DFT results

GGA-PBE run on FeB-type TiSi (Pnma), (100) surface, 9.8 Å film finished: average nearest-neighbor distance ⟨dNN⟩ = 2.462 angstrom, separation of the film's two opposite outermost atomic planes = 8.155 angstrom, minimum atomic pair distance r_min = 2.383 angstrom
PET-OMAD-S (machine-learned potential) run on trigonal Al1 In1 P2 (P3m1), (112̄0) surface, 4.0 Å thick layer finished: specific surface energy = 0.67 J/m^2
GGA-PBEsol run on rhombohedral Cd1 Pb4 S1 Te4 (R3m), (112̄0) surface, 6.6 Å thick layer finished: IP = 4.53 eV
PBE+D3(BJ) run on monoclinic Bi1 Sb3 Se3 Te3 (Cm), two-dimensional crystal, number of layers: 1 finished: average nearest-neighbor distance ⟨dNN⟩ = 2.881 angstrom, geometric thickness (center to center of the outermost atoms) = 7.616 angstrom, a = 4.150 angstrom, b-axis lattice constant = 7.148 angstrom